First-principles data

| compound | space group | case | method | result |
|---|---|---|---|---|
| La2MgCu2 | P4/mbm | - | r²SCAN | Eliashberg coupling constant λ 0.75; share of the total EPC constant due to the three lowest-frequency phonon branches 22 %; Tc 3.1 K; anisotropic superconducting transition temperature 3.2 K; Tc^McMillan 3.4 K; critical temperature Tc estimated with the Allen–Dynes equation 3.5 K |
| orthorhombic GaLa3OS5 | Pnma | at T = 600 K | r²SCAN | frequency at 50% cumulative lattice thermal conductivity for 100 nm grains 48 1/cm; frequency at 90% cumulative lattice thermal conductivity for 100 nm grains 146 1/cm |